## MgRhY (space group Pnma, orthorhombic), (010) slab, 8.1 Å slab
HSE06 hybrid DFT results
remark: doubtful: it includes the strain energy of another functional's geometry
γ_surf: 1.19 J m-2

## At2Cs2ORb2 (space group I4/mmm, tetragonal), (100) slab, 8.5 Å slab
DFT (PBEsol) results
γ_surf: 0.17 J m-2

## V5Al2 (space group C2/m), (100) surface, 9.1 Å film
PET-OMat-S (machine-learned potential) results
γ_surf: 2.35 J m-2

## Al4CoRhRu2 (space group R3m, rhombohedral), (11-20) slab, 4.2 Å slab
r2SCAN meta-GGA results
remark: doubtful: it includes the strain energy of another functional's geometry
γ_surf: 2.41 J m-2

## FePdSb4 (space group P21/c, monoclinic), (010) slab, 6.4 Å slab
WC results
remark: doubtful: it includes the strain energy of another functional's geometry
γ_surf: 0.84 J m-2

## Cs2F5NbORb (space group I4mm, tetragonal), (100) slab, 13.3 Å slab
SevenNet-0 (machine-learned potential) results
γ_surf: 0.11 J m-2

## ZrS2 (space group Fd-3m), (001) surface, 10.3 Å film
MACE-MPA-0+D3(BJ) (machine-learned potential) results
γ_surf: 0.64 J m-2

## MoTa5W4 (space group P4/mmm, tetragonal), (101) slab, 12.6 Å slab
r2SCAN meta-GGA results
γ_surf: 3.59 J m-2

## BFe2Rh6 (space group Fm-3m, cubic), (111) slab, 17.9 Å slab
r2SCAN meta-GGA results
γ_surf: 2.19 J m-2

## CTaTiZn (space group R3m, rhombohedral), (11-20) slab, 9.2 Å slab
DFT-LDA results
remark: doubtful: it includes the strain energy of another functional's geometry
γ_surf: 2.48 J m-2

## C4NbTa2V (space group R-3m, rhombohedral), (11-20) slab, 7.7 Å slab
PET-MAD-S 1.6 (machine-learned potential) results
γ_surf: 3.54 J m-2

## Cl6LaNa3 (space group R-3, rhombohedral), (11-20) slab, 3.5 Å slab
DFT (PBEsol) results
γ_surf: 0.19 J m-2

## Ca2Pd6Sb (space group C2/m, monoclinic), (110) slab, 9.7 Å slab
DFT (PBEsol) results
γ_surf: 1.30 J m-2

## F6Li2Nb (space group P-31m, trigonal), (10-11) slab, 12.5 Å slab
DFT-LDA results
remark: doubtful: it includes the strain energy of another functional's geometry
γ_surf: 0.58 J m-2

## CoIr (space group P-3m1, trigonal), (10-10) slab, 6.9 Å slab
PET-OMat-S (machine-learned potential) results
γ_surf: 2.27 J m-2

## La6O2Sn3 (space group I4/mmm, tetragonal), (101) slab, 14.3 Å slab
r2SCAN+D3(BJ) results
γ_surf: 0.97 J m-2

## H6K2NiPd (space group P-3m1, trigonal), (11-20) slab, 11.2 Å slab
DFT (PBEsol) results
γ_surf: 0.33 J m-2

## F6LaNaRb2 (space group I4/m, tetragonal), (100) slab, 12.7 Å slab
HISS results
remark: doubtful: it includes the strain energy of another functional's geometry
γ_surf: 0.43 J m-2

## Zr4TiZn5 (space group P4/mmm), (101) surface, 12.7 Å film
vdW-DF-cx results
remark: doubtful: it includes the strain energy of another functional's geometry
γ_surf: 2.38 J m-2

## AuIn8 (space group I4/mmm, tetragonal), (110) slab, 13.9 Å slab
HISS results
remark: doubtful: it includes the strain energy of another functional's geometry
γ_surf: 0.34 J m-2

## full-Heusler HfPd2Sn, (110) slab, 9.2 Å slab
HSE06 hybrid DFT results
remark: doubtful: it includes the strain energy of another functional's geometry
γ_surf: 1.45 J m-2

## lithium aluminum selenide (space group I-42d, tetragonal), (110) slab, 8.3 Å slab
DFT-LDA results
γ_surf: 0.62 J m-2

## GeHf (space group Fm-3m, cubic), (001) slab, 10.7 Å slab
HSE06 hybrid DFT results
remark: doubtful: it includes the strain energy of another functional's geometry
γ_surf: 0.99 J m-2

## BiInMg (space group F-43m, cubic), (110) slab, 12.4 Å slab
SG4 results
γ_surf: 0.53 J m-2